Relaxed structures from a DFT study of these cases:
- the reaction GaCl3(CH3CN)* + CH3CN(g) → GaCl3(CH3CN)2* at a top Ga atom (originally bonded to 3 O) on bare β-Ga2O3(010)
- the reaction GaCl3(CH3CN)2* + 3 H* (on O) → Ga vacancy holding 3 H + GaCl3(CH3CN)2(g) at a top Ga atom (originally bonded to 3 O) on bare β-Ga2O3(010)
- the reaction Ga* + 3 HCl(g) + 2 CH3CN(g) → Ga vacancy holding 3 H + GaCl3(CH3CN)2(g) at a top Ga atom (originally bonded to 3 O) on bare β-Ga2O3(010)
- the etch reaction 1/2 Ga2O3(s) + 3 HCl(g) + 2 CH3CN(g) → GaCl3(CH3CN)2(g) + 1.5 H2O(g) of bulk Ga2O3 (C2/m)
- a top Ga atom (originally bonded to 3 O) carrying 3 Cl and 1 CH3CN (the surface has 3 H on its O atoms) on bare β-Ga2O3(010)
- a top Ga atom (originally bonded to 3 O) carrying 3 Cl and 2 CH3CN (the surface has 3 H on its O atoms) on bare β-Ga2O3(010)

They can include metastable forms and reference structures, such as a clean host or a free molecule. Learned potentials proposed many of the starting structures, and made any amorphous part.

A slab (4 C, 3 Cl, 48 Ga, 9 H, 2 N and 72 O atoms), relaxed in r2SCAN+rVV10 with the first 40 atoms held:
138
Lattice="11.595 0 0 -2.9132 11.8541 0 0 0 27.5" pbc="T T F"
O 1.456 0.069 6.014
O 7.253 0.069 6.014
O 1.499 3.641 6.036
O 7.296 3.641 6.036
O 4.134 3.983 6
O 9.931 3.983 6
O -1.263 7.878 6
O 4.535 7.878 6
O 1.372 8.219 6.035
O 7.17 8.219 6.035
O 1.416 11.791 6.014
O 7.213 11.791 6.014
Ga 1.415 1.8 6.404
Ga 7.213 1.8 6.404
Ga -0.049 4.481 6.366
Ga 5.748 4.481 6.366
Ga 2.92 7.38 6.366
Ga 8.718 7.38 6.366
Ga 1.456 10.06 6.404
Ga 7.253 10.06 6.404
Ga 4.34 0.983 7.488
Ga 10.137 0.983 7.488
Ga 3.006 4.064 7.471
Ga 8.803 4.064 7.471
Ga -0.135 7.796 7.471
Ga 5.663 7.796 7.471
Ga -1.469 10.877 7.488
Ga 4.329 10.877 7.488
O 0.099 5.854 7.574
O 5.896 5.854 7.574
O 2.772 6.006 7.574
O 8.57 6.006 7.574
O 0.068 2.008 7.723
O 5.866 2.008 7.723
O 2.818 2.07 7.684
O 8.616 2.07 7.684
O 0.053 9.79 7.684
O 5.85 9.79 7.684
O 2.803 9.852 7.722
O 8.6 9.852 7.722
O 4.198 4.079 9.04
O 9.987 4.095 9.034
O -1.348 7.787 9.03
O 4.292 0.013 9.111
O 10.1 0.024 9.132
O 1.568 3.876 9.095
O 7.351 3.875 9.136
O 4.481 7.785 9.05
O 1.287 7.988 9.112
O 7.113 7.999 9.149
O -1.413 11.831 9.114
O 4.35 11.825 9.121
Ga 1.338 1.886 9.242
Ga 0.022 4.905 9.181
Ga 5.808 4.926 9.182
Ga 8.633 6.931 9.191
Ga 2.857 6.959 9.175
Ga 1.533 9.969 9.183
Ga 7.147 1.876 9.275
Ga 7.332 9.982 9.296
Ga 2.994 4.024 10.508
Ga 8.809 4.005 10.507
Ga -0.178 7.793 10.485
Ga 5.661 7.876 10.549
Ga 4.319 1.033 10.642
O 2.793 2.078 10.621
O 8.599 2.073 10.634
O 0.057 9.782 10.648
O 5.862 9.781 10.623
Ga 10.116 1.001 10.7
O 0.142 1.869 10.719
O 0.058 5.925 10.686
O 2.854 5.937 10.668
O 8.599 5.929 10.711
O 5.869 5.967 10.683
O 2.721 9.941 10.703
Ga 4.343 10.805 10.653
Ga -1.485 10.902 10.686
O 5.951 1.84 10.775
O 8.525 10.015 10.816
O 1.512 3.93 12.037
O 4.256 3.992 12.013
O 10.019 4.033 12.021
O -1.341 7.852 12.048
O 4.468 7.88 12.095
O 1.466 7.972 12.093
Ga 1.398 9.944 12.054
O 1.61 0.052 12.25
O 7.246 3.821 12.156
Ga 5.779 4.945 12.215
O 1.382 11.83 12.212
O 4.375 11.803 12.249
O 10.055 0.045 12.328
Ga 1.2 1.965 12.344
Ga -0.012 4.958 12.306
Ga 2.948 6.851 12.279
Ga 8.692 6.902 12.301
O 7.232 8.056 12.284
Ga 6.928 1.871 12.462
Ga 7.651 10.011 12.582
H 5.052 11.414 12.828
Ga 8.735 4.024 13.336
Ga 2.924 4.101 13.335
Ga 0.026 7.737 13.32
Ga 5.671 7.948 13.494
Ga 4.103 1.14 13.677
O -0.034 2.25 13.663
O 2.713 2.322 13.66
O 5.994 6.039 13.726
O 0.329 9.549 13.669
Ga -1.084 10.82 13.739
Ga 10.113 1.245 13.763
O 5.691 1.921 13.836
O 8.527 2.239 13.766
O 2.958 5.825 13.768
O 8.528 5.78 13.79
O -0.037 6.019 13.793
O 6.11 9.759 13.831
H 6.981 5.933 13.944
O 8.989 9.934 13.867
O 0.167 11.834 14.866
H 0.714 11.11 15.202
H 9.833 6.731 15.436
Cl 4.334 8.105 15.401
N 4.221 11.392 15.356
Cl 10.194 0.151 15.728
Ga 5.801 9.996 15.67
C 6.825 0.541 15.833
H 6.936 2.587 16.019
N 7.413 8.622 16.02
C 8.442 8.119 16.107
H -1.09 8.253 16.112
C 9.73 7.491 16.22
C 6.542 1.737 16.574
H 5.468 1.868 16.697
H 9.835 7.021 17.198
H 7.021 1.644 17.552
Cl 5.524 10.18 17.848

A slab (4 C, 3 Cl, 48 Ga, 9 H, 2 N and 72 O atoms), relaxed in r2SCAN+rVV10 with the first 40 atoms held:
138
Lattice="11.595 0 0 -2.9132 11.8541 0 0 0 27.5" pbc="T T F"
O 1.456 0.069 6.014
O 7.253 0.069 6.014
O 1.499 3.641 6.036
O 7.296 3.641 6.036
O 4.134 3.983 6
O 9.931 3.983 6
O -1.263 7.878 6
O 4.535 7.878 6
O 1.372 8.219 6.035
O 7.17 8.219 6.035
O 1.416 11.791 6.014
O 7.213 11.791 6.014
Ga 1.415 1.8 6.404
Ga 7.213 1.8 6.404
Ga -0.049 4.481 6.366
Ga 5.748 4.481 6.366
Ga 2.92 7.38 6.366
Ga 8.718 7.38 6.366
Ga 1.456 10.06 6.404
Ga 7.253 10.06 6.404
Ga 4.34 0.983 7.488
Ga 10.137 0.983 7.488
Ga 3.006 4.064 7.471
Ga 8.803 4.064 7.471
Ga -0.135 7.796 7.471
Ga 5.663 7.796 7.471
Ga -1.469 10.877 7.488
Ga 4.329 10.877 7.488
O 0.099 5.854 7.574
O 5.896 5.854 7.574
O 2.772 6.006 7.574
O 8.57 6.006 7.574
O 0.068 2.008 7.723
O 5.866 2.008 7.723
O 2.818 2.07 7.684
O 8.616 2.07 7.684
O 0.053 9.79 7.684
O 5.85 9.79 7.684
O 2.803 9.852 7.722
O 8.6 9.852 7.722
O 4.205 4.075 9.035
O 9.992 4.075 9.035
O -1.338 7.785 9.032
O 4.477 7.787 9.046
O 4.303 0.024 9.122
O 10.093 0.033 9.139
O 1.574 3.872 9.091
O 7.359 3.87 9.139
O 1.291 7.986 9.099
O 7.121 8.002 9.148
O -1.419 11.826 9.122
O 4.352 11.831 9.116
Ga 7.134 1.878 9.247
Ga 0.027 4.897 9.176
Ga 5.81 4.924 9.176
Ga 8.641 6.939 9.19
Ga 2.854 6.957 9.174
Ga 1.528 9.976 9.19
Ga 1.337 1.879 9.251
Ga 7.344 9.986 9.301
Ga 3 4.017 10.506
Ga 8.823 4.015 10.506
Ga -0.153 7.794 10.485
Ga 5.657 7.883 10.535
O 2.794 2.079 10.617
O 0.071 9.787 10.635
O 5.862 9.776 10.607
Ga 4.337 10.784 10.63
Ga 4.314 1.03 10.672
Ga 10.133 0.997 10.712
O 0.145 1.88 10.738
O 8.578 2.063 10.683
O 0.061 5.915 10.676
O 2.876 5.932 10.664
O 8.606 5.924 10.705
O 5.888 5.982 10.665
O 2.719 9.933 10.709
Ga -1.463 10.909 10.715
O 5.945 1.866 10.753
O 8.533 10.03 10.821
O 1.527 3.93 12.045
O 4.286 3.995 11.997
O 10.029 4.029 12.028
O -1.329 7.844 12.032
O 1.469 7.951 12.049
O 4.493 7.876 12.115
Ga 1.39 9.956 12.077
O 7.259 3.841 12.154
Ga 5.789 4.966 12.191
O 1.429 11.845 12.232
O 4.404 11.814 12.204
O 1.621 0.042 12.27
O 10.056 0.046 12.344
Ga 7.07 1.881 12.295
Ga 0.006 4.96 12.299
Ga 2.955 6.859 12.271
Ga 8.722 6.894 12.295
O 7.278 8.058 12.3
Ga 1.245 1.942 12.372
Ga 7.724 10.015 12.6
H 5.114 11.443 12.757
Ga 8.747 4.037 13.344
Ga 2.956 4.118 13.325
Ga 0.042 7.739 13.308
Ga 5.728 7.939 13.483
O 2.793 2.347 13.614
O 0.332 9.527 13.625
O -0.002 2.221 13.701
O 8.519 2.235 13.722
O 6.022 6.026 13.711
Ga 3.999 0.972 13.818
Ga 10.122 1.258 13.757
O 5.717 1.844 13.804
O 3.002 5.841 13.766
O 8.549 5.788 13.802
O -0.023 6.019 13.782
O 6.135 9.759 13.79
H 7.01 5.918 13.933
O 9.019 9.98 13.908
Ga -1.024 10.879 13.883
H 6.262 1.47 14.518
O 0.093 11.835 14.945
H 9.607 7.072 15.333
Cl 3.745 11.216 15.349
Cl 4.643 7.989 15.584
Ga 5.724 10.125 15.568
Cl 9.968 0.247 15.809
H -1.125 8.55 15.899
C 9.663 7.846 16.111
C 8.416 8.557 16.161
N 7.399 9.086 16.253
H -1.745 7.36 17.07
N 5.291 10.287 17.726
C 4.407 10.556 18.409
H 2.488 11.273 18.454
C 3.24 10.921 19.165
H 2.851 10.058 19.703
H 3.474 11.718 19.869

A slab (4 C, 3 Cl, 48 Ga, 9 H, 2 N and 72 O atoms), relaxed in r2SCAN+rVV10 with the first 40 atoms held:
138
Lattice="11.595 0 0 -2.9132 11.8541 0 0 0 27.5" pbc="T T F"
O 1.456 0.069 6.014
O 7.253 0.069 6.014
O 1.499 3.641 6.036
O 7.296 3.641 6.036
O 4.134 3.983 6
O 9.931 3.983 6
O -1.263 7.878 6
O 4.535 7.878 6
O 1.372 8.219 6.035
O 7.17 8.219 6.035
O 1.416 11.791 6.014
O 7.213 11.791 6.014
Ga 1.415 1.8 6.404
Ga 7.213 1.8 6.404
Ga -0.049 4.481 6.366
Ga 5.748 4.481 6.366
Ga 2.92 7.38 6.366
Ga 8.718 7.38 6.366
Ga 1.456 10.06 6.404
Ga 7.253 10.06 6.404
Ga 4.34 0.983 7.488
Ga 10.137 0.983 7.488
Ga 3.006 4.064 7.471
Ga 8.803 4.064 7.471
Ga -0.135 7.796 7.471
Ga 5.663 7.796 7.471
Ga -1.469 10.877 7.488
Ga 4.329 10.877 7.488
O 0.099 5.854 7.574
O 5.896 5.854 7.574
O 2.772 6.006 7.574
O 8.57 6.006 7.574
O 0.068 2.008 7.723
O 5.866 2.008 7.723
O 2.818 2.07 7.684
O 8.616 2.07 7.684
O 0.053 9.79 7.684
O 5.85 9.79 7.684
O 2.803 9.852 7.722
O 8.6 9.852 7.722
O 4.197 4.079 9.037
O 10.006 4.097 9.025
O -1.344 7.781 9.032
O 4.269 0.012 9.111
O 10.114 0.017 9.124
O 1.572 3.87 9.104
O 7.367 3.882 9.12
O 4.492 7.77 9.06
O 1.303 7.995 9.122
O 7.111 7.985 9.149
O -1.419 11.837 9.116
O 4.343 11.819 9.138
Ga 1.313 1.886 9.22
Ga 0.03 4.911 9.175
Ga 5.82 4.919 9.181
Ga 8.634 6.923 9.195
Ga 2.867 6.958 9.178
Ga 1.584 9.974 9.203
Ga 7.138 1.865 9.275
Ga 7.31 9.972 9.295
Ga 3.004 4.035 10.496
Ga 8.835 3.987 10.496
Ga -0.168 7.808 10.479
Ga 4.309 1.028 10.634
O 8.62 2.092 10.579
Ga 5.669 7.88 10.565
O 5.869 9.791 10.645
Ga 10.09 0.988 10.685
O 0.115 1.885 10.709
O 5.866 1.957 10.712
O 2.753 2.075 10.662
O 0.058 5.933 10.677
O 2.837 5.932 10.673
O 5.866 5.94 10.696
O 8.618 5.903 10.712
O 0.07 9.782 10.655
O 2.752 9.979 10.733
Ga -1.49 10.867 10.664
O 8.529 9.978 10.796
Ga 4.387 10.919 10.796
O 4.224 3.986 12.024
O -1.333 7.84 12.044
O 1.468 3.918 12.065
O 10.035 3.983 12.051
O 4.469 7.857 12.106
O 1.47 7.974 12.096
Ga 1.426 9.958 12.058
O 1.603 0.034 12.226
O 4.268 0.002 12.222
Ga 1.296 1.942 12.197
O 7.232 3.745 12.201
Ga 5.785 4.896 12.215
O 7.21 8.018 12.233
O 10.16 0.041 12.307
O 7.367 0.089 12.271
Ga -0.038 4.991 12.284
Ga 2.945 6.85 12.285
Ga 8.691 6.898 12.291
Ga 6.8 1.798 12.437
Ga 7.611 9.975 12.547
Ga 2.902 4.106 13.335
Ga 0.031 7.742 13.317
Ga 8.72 4.01 13.353
Ga 5.677 7.898 13.496
Ga 4.051 1.138 13.702
O -0.024 2.075 13.661
O 2.634 2.323 13.694
O 5.989 6.001 13.732
O 0.338 9.555 13.668
Ga -1.111 10.776 13.699
Ga 9.927 1.108 13.768
O 2.93 5.824 13.779
O 8.523 5.777 13.771
O -0.042 6.02 13.792
O 8.978 9.873 13.818
O 5.606 1.973 13.855
H 6.981 5.907 13.942
O 6.173 9.657 13.886
O 8.58 2.303 13.963
H 0.489 2.065 14.478
O 0.083 11.835 14.864
H 0.625 11.119 15.226
H 9.91 6.717 15.42
Cl 4.273 8.081 15.403
N 4.3 11.384 15.415
Cl 10.296 0.106 15.716
Ga 5.758 9.899 15.679
C 6.895 0.543 15.861
H 6.95 2.596 15.943
H -1.087 8.287 16.05
N 7.397 8.473 16.046
C 8.457 8.033 16.107
C -1.813 7.483 16.193
C 6.594 1.766 16.55
H 5.519 1.87 16.693
H -1.65 7.039 17.176
H 7.097 1.735 17.52
Cl 5.61 10.134 17.857

A slab (4 C, 3 Cl, 48 Ga, 9 H, 2 N and 72 O atoms), relaxed in r2SCAN+rVV10 with the first 40 atoms held:
138
Lattice="11.595 0 0 -2.9132 11.8541 0 0 0 27.5" pbc="T T F"
O 1.456 0.069 6.014
O 7.253 0.069 6.014
O 1.499 3.641 6.036
O 7.296 3.641 6.036
O 4.134 3.983 6
O 9.931 3.983 6
O -1.263 7.878 6
O 4.535 7.878 6
O 1.372 8.219 6.035
O 7.17 8.219 6.035
O 1.416 11.791 6.014
O 7.213 11.791 6.014
Ga 1.415 1.8 6.404
Ga 7.213 1.8 6.404
Ga -0.049 4.481 6.366
Ga 5.748 4.481 6.366
Ga 2.92 7.38 6.366
Ga 8.718 7.38 6.366
Ga 1.456 10.06 6.404
Ga 7.253 10.06 6.404
Ga 4.34 0.983 7.488
Ga 10.137 0.983 7.488
Ga 3.006 4.064 7.471
Ga 8.803 4.064 7.471
Ga -0.135 7.796 7.471
Ga 5.663 7.796 7.471
Ga -1.469 10.877 7.488
Ga 4.329 10.877 7.488
O 0.099 5.854 7.574
O 5.896 5.854 7.574
O 2.772 6.006 7.574
O 8.57 6.006 7.574
O 0.068 2.008 7.723
O 5.866 2.008 7.723
O 2.818 2.07 7.684
O 8.616 2.07 7.684
O 0.053 9.79 7.684
O 5.85 9.79 7.684
O 2.803 9.852 7.722
O 8.6 9.852 7.722
O 4.206 4.071 9.037
O 9.998 4.089 9.027
O -1.346 7.78 9.032
O 4.485 7.786 9.048
O 4.286 0.027 9.12
O 10.11 0.021 9.127
O 1.577 3.871 9.089
O 7.353 3.872 9.144
O 1.289 7.991 9.096
O -1.421 11.83 9.121
O 4.349 11.826 9.127
Ga 1.33 1.88 9.22
Ga 0.03 4.9 9.169
Ga 5.814 4.927 9.183
Ga 8.64 6.918 9.201
Ga 2.856 6.972 9.167
O 7.121 7.992 9.156
Ga 1.531 9.979 9.19
Ga 7.142 1.876 9.29
Ga 7.334 9.977 9.298
Ga 2.999 4.046 10.494
Ga 8.837 3.982 10.504
Ga -0.163 7.8 10.485
Ga 5.663 7.883 10.546
O 2.778 2.079 10.645
O 8.62 2.076 10.605
O 0.057 9.783 10.629
O 5.856 9.786 10.614
Ga 4.317 1.013 10.679
Ga 10.121 1.002 10.685
O 0.138 1.896 10.718
O 0.047 5.921 10.664
O 2.856 5.947 10.656
O 8.603 5.897 10.719
O 5.874 5.97 10.684
O 2.712 9.951 10.717
Ga 4.337 10.811 10.664
Ga -1.481 10.89 10.702
O 5.946 1.832 10.794
O 8.523 10.009 10.813
O 1.49 3.941 12.026
O 4.248 4.004 11.996
O -1.346 7.831 12.033
O 1.44 7.953 12.038
O 10.034 3.98 12.06
O 4.47 7.896 12.094
Ga 1.373 9.96 12.071
O 1.587 0.041 12.248
Ga 1.361 1.942 12.201
O 7.203 3.782 12.203
Ga 5.773 4.952 12.216
O 1.365 11.839 12.235
O 10.093 0.056 12.319
Ga -0.026 4.988 12.278
Ga 2.939 6.877 12.263
Ga 8.692 6.893 12.303
O 7.241 8.057 12.283
O 4.375 11.815 12.263
Ga 6.804 1.854 12.54
Ga 7.711 10 12.597
H 4.947 11.36 12.905
Ga 8.699 4.017 13.34
Ga 2.925 4.131 13.318
Ga 0.02 7.748 13.313
Ga 5.684 7.962 13.485
O 2.665 2.368 13.646
O 0.342 9.531 13.639
O 0.012 2.14 13.682
O 5.987 6.05 13.721
Ga 3.995 1.041 13.826
Ga 10.01 1.161 13.776
O 8.525 2.231 13.783
O 8.524 5.773 13.788
O 2.96 5.852 13.752
O -0.036 6.02 13.779
O 6.138 9.775 13.837
O 5.589 1.877 13.901
O 9.04 9.941 13.86
Ga -1.027 10.869 13.864
H 6.968 5.936 13.953
H 0.565 2.05 14.472
O 2.948 0.032 14.921
H -1.609 6.79 15.441
Cl 4.367 8.093 15.415
N 4.274 11.299 15.455
Cl 10.255 0.19 15.741
Ga 5.844 9.938 15.69
C 6.394 0.083 15.992
C 8.524 8.133 16.05
H -1.024 8.397 16.001
N 7.461 8.559 15.962
C -1.746 7.595 16.173
H 4.42 0.452 16.5
H 5.504 1.875 16.492
C 5.425 0.819 16.748
H -1.595 7.198 17.178
H 5.629 0.663 17.81
Cl 5.719 10.126 17.875

A molecule (4 C, 3 Cl, 1 Ga, 6 H and 2 N atoms), relaxed in r2SCAN+rVV10:
16
pbc="F F F"
Ga -0.01 0.001 0.003
Cl 0.939 -1.304 -1.44
Cl -2.15 -0.106 0.315
Cl 1.179 1.414 1.134
N -0.315 1.528 -1.581
C -0.466 2.318 -2.399
C -0.656 3.309 -3.428
H -1.72 3.483 -3.581
H -0.211 2.962 -4.36
H -0.18 4.244 -3.13
N 0.299 -1.526 1.586
C 0.463 -2.317 2.4
C 0.668 -3.311 3.424
H 1.326 -4.095 3.05
H -0.288 -3.751 3.707
H 1.123 -2.85 4.3
